Computed values

crystal & case & theory & d$_{TS}$(Ru–N) of the bond formed in the reaction [Å] & d$_{TS}$(Ru–C) of the bond cleaved in the reaction [Å] & lower bound for the imaginary normal-mode frequency of the first-order saddle point [cm^-1] & zero-point energy correction to the transition-state energy relative to the separated reactants [eV] \\
\hline
NH$_2$- and H-passivated Si(100)-(2×1) with one of each on every dimer and the NH$_2$ groups lined up on a single side of the row & reaction Ru(tmm)(CO)3 → Ru(tmm)(CO)2* + CO (Ru(tmm)(CO)3 = tricarbonyl(trimethylenemethane)ruthenium), 1.18 nm² cell & r²SCAN+rVV10 & 2.78 & 2.61 & 129 & -0.03 \\